Calculated properties

ωB97M(2)//PBE0-D3(BJ) predicts that the gas-phase reaction B(iPr)Cl2 → BCl2 + iPr (remark: not checked against measurements) has an enthalpy of bond dissociation at 298 K of 421.9 kJ/mol. ωB97M-V//PBE0-D3(BJ) predicts that the gas-phase reaction BCpMe2 → BCpMe + Me (remark: not checked against measurements) has an enthalpy of bond dissociation at 298 K of 399.1 kJ/mol, a reaction free energy at 298 K and 1 bar of 353 kJ/mol, a reaction free energy at 500 K and 1 bar of 321 kJ/mol and a reaction free energy at 700 K and 1 bar of 287 kJ/mol. ωB97M-V//PBE0-D3(BJ) predicts that the gas-phase reaction SnMe3(NHtBu) → SnMe3 + NHtBu (remark: not checked against measurements) has an enthalpy of bond dissociation at 298 K of 299.8 kJ/mol, a reaction free energy at 298 K and 1 bar of 244 kJ/mol, a reaction free energy at 500 K and 1 bar of 204 kJ/mol and a reaction free energy at 700 K and 1 bar of 165 kJ/mol. CCSD(T)//PBE0-D3(BJ) gives the gas-phase reaction GaBr3 → GaBr2 + Br (remark: not checked against measurements) an enthalpy of bond dissociation at 298 K of 344.1 kJ/mol. r²SCAN-D4//PBE0-D3(BJ) gives the gas-phase reaction AsH2(SiMe3) → AsH2 + SiMe3 an enthalpy of bond dissociation at 298 K of 272.5 kJ/mol. PBE0-D3(BJ) gives the gas-phase reaction Al(SiCl3)Cl2 → AlCl2 + SiCl3 (remark: not checked against measurements) an enthalpy of bond dissociation at 298 K of 278.5 kJ/mol and a ΔS of reaction at T = 298 K and p = 1 bar of 159 J/(mol K). PBE0-D3(BJ) gives the gas-phase reaction Ti(NMe2)3(OMe) → Ti(NMe2)2(OMe) + NMe2 (remark: not checked against measurements) an enthalpy of bond dissociation at 298 K of 305.9 kJ/mol and a ΔS of reaction at T = 298 K and p = 1 bar of 193 J/(mol K). ωB97M-V//PBE0-D3(BJ) gives the gas-phase reaction SnMe3(OH) → SnMe2(OH) + Me an enthalpy of bond dissociation at 298 K of 288.6 kJ/mol, a reaction free energy at 298 K and 1 bar of 242 kJ/mol, a reaction free energy at 500 K and 1 bar of 209 kJ/mol and a reaction free energy at 700 K and 1 bar of 176 kJ/mol. ωB97M(2)//PBE0-D3(BJ) gives the gas-phase reaction Mo(CO)5(CNMe) → Mo(CO)4(CNMe) + CO (CNMe: methyl isocyanide) (remark: this method missed its lab check) an enthalpy of bond dissociation at 298 K of 165.8 kJ/mol. ωB97M(2)//PBE0-D3(BJ) gives the gas-phase reaction Ir(iPr-amd)(C2H4)2 → Ir(iPr-amd)(C2H4) + C2H4 (iPr-amd: N,N'-diisopropylacetamidinato) (remark: not checked against measurements) an enthalpy of bond dissociation at 298 K of 213.1 kJ/mol. PBE0-D3(BJ) predicts that the gas-phase reaction SiMe3(NHSiMe3) → SiMe3 + NHSiMe3 (remark: not checked against measurements) has an enthalpy of bond dissociation at 298 K of 461.9 kJ/mol and a ΔS of reaction at T = 298 K and p = 1 bar of 199 J/(mol K). r²SCAN-D4//PBE0-D3(BJ) predicts that the gas-phase reaction CoH(CO)4 → Co(CO)4 + H (remark: not checked against measurements) has an enthalpy of bond dissociation at 298 K of 265.3 kJ/mol. PBE0-D3(BJ) predicts that the gas-phase reaction Rh(EtCp)(cod) → Rh(EtCp) + cod (cod: 1,5-cyclooctadiene) (remark: not checked against measurements) has an enthalpy of bond dissociation at 298 K of 359.9 kJ/mol and a ΔS of reaction at T = 298 K and p = 1 bar of 235 J/(mol K). ωB97M(2)//PBE0-D3(BJ) gives the gas-phase reaction GeCl2(OH)2 → GeCl(OH)2 + Cl an enthalpy of bond dissociation at 298 K of 391.9 kJ/mol. ωB97M-V//PBE0-D3(BJ) gives the gas-phase reaction Mo(NtBu)2Et2 → Mo(NtBu)2Et + Et an enthalpy of bond dissociation at 298 K of 256.6 kJ/mol, a reaction free energy at 298 K and 1 bar of 199 kJ/mol, a reaction free energy at 500 K and 1 bar of 158 kJ/mol and a reaction free energy at 700 K and 1 bar of 117 kJ/mol. ωB97M(2)//PBE0-D3(BJ) predicts that the gas-phase reaction ReO3(NEtMe) → ReO3 + NEtMe (remark: not checked against measurements) has an enthalpy of bond dissociation at 298 K of 361.5 kJ/mol. CCSD(T)//PBE0-D3(BJ) gives the gas-phase reaction Si(CH2SiMe3)(OMe)3 → Si(OMe)3 + CH2SiMe3 an enthalpy of bond dissociation at 298 K of 411.8 kJ/mol. CCSD(T)//PBE0-D3(BJ) predicts that the gas-phase reaction Mo(cod)(CO)4 → Mo(cod)(CO)3 + CO (cod: 1,5-cyclooctadiene) has an enthalpy of bond dissociation at 298 K of 150.9 kJ/mol. r²SCAN-D4//PBE0-D3(BJ) gives the gas-phase reaction SiCl2(OMe2) → SiCl2 + Me2O (remark: not checked against measurements) an enthalpy of bond dissociation at 298 K of 65.1 kJ/mol. ωB97M-V//PBE0-D3(BJ) predicts that the gas-phase reaction SnH2Cl2 → SnHCl2 + H has an enthalpy of bond dissociation at 298 K of 300.6 kJ/mol, a reaction free energy at 298 K and 1 bar of 264 kJ/mol, a reaction free energy at 500 K and 1 bar of 238 kJ/mol and a reaction free energy at 700 K and 1 bar of 213 kJ/mol. ωB97M-V//PBE0-D3(BJ) predicts that the gas-phase reaction ReCp(CO)2(PMe3) → ReCp(CO)(PMe3) + CO (remark: not checked against measurements; a ground state's spin is unsure) has an enthalpy of bond dissociation at 298 K of 297.7 kJ/mol, a reaction free energy at 298 K and 1 bar of 248 kJ/mol, a reaction free energy at 500 K and 1 bar of 213 kJ/mol and a reaction free energy at 700 K and 1 bar of 179 kJ/mol. CCSD(T)//PBE0-D3(BJ) predicts that the gas-phase reaction GaH2(OMe) → GaH2 + OMe (remark: not checked against measurements) has an enthalpy of bond dissociation at 298 K of 402.8 kJ/mol. CCSD(T)//PBE0-D3(BJ) gives the gas-phase reaction GeCl2(NH2Me) → GeCl2 + MeNH2 (remark: not checked against measurements) an enthalpy of bond dissociation at 298 K of 102.0 kJ/mol. ωB97M(2)//PBE0-D3(BJ) predicts that the gas-phase reaction SiCl(OMe)3 → SiCl(OMe)2 + OMe (remark: not checked against measurements) has an enthalpy of bond dissociation at 298 K of 513.9 kJ/mol. PBE0-D3(BJ) predicts that the gas-phase reaction CuCl → Cu + Cl has an enthalpy of bond dissociation at 298 K of 357.9 kJ/mol and a ΔS of reaction at T = 298 K and p = 1 bar of 94 J/(mol K). ωB97M-V//PBE0-D3(BJ) in PySCF predicts that the gas-phase reaction GeCl3(OSiH3) → GeCl3 + OSiH3 (remark: not checked against measurements) has an enthalpy of bond dissociation at 298 K of 428.4 kJ/mol. r²SCAN-D4//PBE0-D3(BJ) gives the gas-phase reaction SiEt(NMe2)3 → SiEt(NMe2)2 + NMe2 (remark: not checked against measurements) an enthalpy of bond dissociation at 298 K of 366.7 kJ/mol. ωB97M(2)//PBE0-D3(BJ) predicts that the gas-phase reaction Ca(triaz)2 → Ca(triaz) + triaz (triaz: 1,3-diisopropyltriazenido) (remark: not checked against measurements) has an enthalpy of bond dissociation at 298 K of 418.8 kJ/mol. ωB97M(2)//PBE0-D3(BJ) predicts that the gas-phase reaction Li(C5Me5) → Li + C5Me5 (remark: not checked against measurements) has an enthalpy of bond dissociation at 298 K of 307.1 kJ/mol. CCSD(T)//PBE0-D3(BJ) predicts that the gas-phase reaction AlH3(NH3) → AlH3 + NH3 has an enthalpy of bond dissociation at 298 K of 113.0 kJ/mol. CCSD(T)//PBE0-D3(BJ) gives the gas-phase reaction TaH2 → TaH + H (remark: not checked against measurements; spin-orbit coupling is treated only roughly; a ground state's spin is unsure; the program warned about an electronic state) an enthalpy of bond dissociation at 298 K of 287.4 kJ/mol. ωB97M(2)//PBE0-D3(BJ) predicts that the gas-phase reaction Ca(dmap)2 → Ca(dmap) + dmap (dmap: 1-dimethylamino-2-propoxo) (remark: not checked against measurements) has an enthalpy of bond dissociation at 298 K of 455.6 kJ/mol.